Ga4Te2SeS (space group R3m) was studied in PET-OMAD-S+D3(BJ) (machine-learned potential), where its formation energy per atom equals -0.39 eV per atom.

Within PET-MAD-S 1.6+D3(BJ) (machine-learned potential), Ag2SnCl6 (space group R-3) is found to have a formation energy per atom of -0.98 eV per atom.

NaLiBeGeSe4 (space group I-4, no. 82) (-1% uniaxial deformation along [001]) was studied in HSE06 hybrid DFT, where its V/N equals 23.0 Å3/atom.

Nb2Ru3IrCo2 (space group Pmm2, no. 25) was studied in BEEF-vdW, where its V/N equals 14.1 Å3/atom.

Bi3SbTe6 (space group R-3m, no. 166) was studied in r2SCAN+rVV10, where its V/N equals 34.6 Å3/atom.

Fe2CoPt3 (space group Cmmm) (at 10 GPa) was studied in PBEsol+DMFT, where its largest long-lived d-shell local moment in the paramagnetic state equals 2.633 μ_B and its largest equal-time local magnetic moment of any d shell equals 2.848 μ_B.

LuPo (space group Fm-3m, no. 225) was studied in WC, where its computed energy band gap equals 0.00 eV.

Au3AsS4 (space group I-42m, no. 121) was studied in DFT-LDA, where its average DOS within approximately ±0.2 eV of the Fermi level equals 0.199 states/eV per atom.

Within r2SCAN+D3(BJ)-ATM, Ca6SO2Br6 (space group P-31m, no. 162) is found to have a hole effective mass (harmonic mean over directions) of 1.244 m_e.

Within DFT (PBEsol), Ba2In5Al3 (space group P-4m2) is found to have a V/N of 26.6 Å3/atom.

Within DFT-LDA, LiTlBr2Cl2 (space group Cm) is found to have a computed min. direct gap of 1.482 eV.

Sc5OsPd4 (space group P4/mmm, no. 123) was studied in r2SCAN meta-GGA, where its elastic tensor component C33 equals 188.0 GPa, its elastic tensor component C44 equals 50.65 GPa, its Hill-averaged Poisson ratio equals 0.325, its longitudinal wave velocity of the polycrystalline aggregate equals 4.990 km/s, its speed of sound (shear waves, polycrystal) equals 2.543 km/s and its Debye temperature derived from elastic moduli equals 326.5 K.

Within HSE06+D3(BJ), CI3F3Si (space group C2/m, no. 12) is found to have a computed min. direct gap of 3.643 eV.

Within DFT (PBEsol), CsInS2 (space group R-3m, no. 166) is found to have a CBM effective mass of 0.20 m_e.

K3AlF6 (space group I4/mmm, no. 139) was studied in vdW-DF-cx (remark: doubtful), where its hole effective mass (harmonic mean over directions) equals 6.155 m_e.

Within DFT (PBEsol), Au12InSn2 (space group I4/m, no. 87) is found to have an average DOS within approximately ±0.4 eV of the Fermi level of 0.265 states/eV per atom.

C4H6AuF6N2P (space group Pa-3, no. 205) was studied in PBEsol+D3(BJ), where its computed energy band gap equals 4.54 eV.

Within DFT (PBEsol), Zr2C (space group P-3m1, no. 164) is found to have a V/N of 16.9 Å3/atom.

Within N12, Ir2Pb (space group Pnma, no. 62) (in the unit cell of Ir2Sn) is found to have an average DOS within approximately ±0.4 eV of the Fermi level of 0.586 states/eV per atom.

Within HSE06 hybrid DFT, Y3Co4As4 (space group Immm) is found to have a V/N of 16.5 Å3/atom.

Li2TiBr6 (space group P-31m) was studied in HSE06+D3, where its computed energy band gap equals 2.79 eV.

MoNb5Co4Ni2 (space group Imm2, no. 44) was studied in DFT (PBEsol), where its formation energy per atom equals -0.08 eV per atom.

Within PET-OMAD-S (machine-learned potential), MgHg4SeTe4 (space group Imm2, no. 44) is found to have a frequency of the lowest Γ-point optical mode (negative values denote imaginary frequencies) of 12.50 1/cm.

Within DFT (PBEsol), CdMgSTe (space group I-4m2, no. 119) (P = 4 GPa) is found to have an average DOS within approximately ±0.2 eV of the Fermi level of 0.105 states/eV per atom.